Calculated properties

Task: estimate the r2SCAN result for YbRhGe in Pnma, #62.
Answer: formation enthalpy -0.92 eV atom⁻¹

Q: What does r2SCAN give for Zr6ZnGa in P4/mmm?
A: The shear modulus is 52.1 GPa, the tensile modulus is 133 GPa, the Poisson coefficient is 0.28, the density ρ is 6.91 g/cm3, the hydrostatic bulk modulus is 100 GPa and the universal anisotropy index A^U is 0.46.

Q: What does r2SCAN give for Sc3Zr2TiN6 in C2/m?
A: The interband contribution to ε2 at 3 eV is 2.6 and the interband contribution to ε2 at 5 eV is 5.9.

Q: What does r2SCAN give for Sc₆Pd₅Au in Cmmm, #65?
A: The C11 is 176 GPa, the C12 is 88.7 GPa, the C13 is 97.8 GPa, the C22 is 174 GPa, the C23 is 96.6 GPa and the C33 is 164 GPa.